Calculated properties

Calculations on Tl2SeCl4Br2 [I4/mmm] ((001) biaxial strain, ε = -1.5%) with DFT (LDA) yield a theoretical min. direct gap of 2.405 eV.
With MGGAC, we obtain for C14H6Br2O2 [P-1] a theoretical min. direct gap of 1.637 eV.
With HSE06+D3, we obtain for C2N2S [Cmce] (in the C2N2Se lattice) a theoretical min. direct gap of 5.282 eV and a hole conductivity effective mass (directional harmonic mean) of 2.334 mₑ.
Calculations on BiS2 (bismuth disulfide) [C2/m] (-0.8% uniaxial deformation along [001]) with GW (G0W0 from r2SCAN) yield a theoretical min. direct gap of 1.792 eV.
Calculations on C4H5I3O3 [P-1] (P = 6 GPa) with N12-SX yield a theoretical min. direct gap of 2.581 eV.
With Hartree-Fock, we obtain for Kr [Fm-3m] a theoretical min. direct gap of 15.44 eV. Measurements on Kr (solid, Fm-3m) find a band gap of 11.6 eV (single crystal).
Calculations on Li4SiGeS6 [Cm] ((001) biaxial strain, ε = -1.5%) with DFT-r2SCAN yield a theoretical min. direct gap of 1.675 eV.
Calculations on SrCaIn2Al2Te8 [P422] with DFT-r2SCAN yield a theoretical min. direct gap of 1.342 eV.
Calculations on Ag2HgSiSeTe3 [P1] with EV93 yield a theoretical min. direct gap of 0.445 eV.
Calculations on Na2SrBe2F8 [R-3m] (+2.4% shear strain between [11-20] and [1-100]) with DD-PBE0 yield a theoretical min. direct gap of 13.18 eV.
With SCAN+rVV10, we obtain for ordered Sr0.25Ca0.75O [Pm-3m] a theoretical min. direct gap of 3.824 eV.
Calculations on CClN [Imm2] with r2SCAN+D3(BJ) yield a theoretical min. direct gap of 6.000 eV.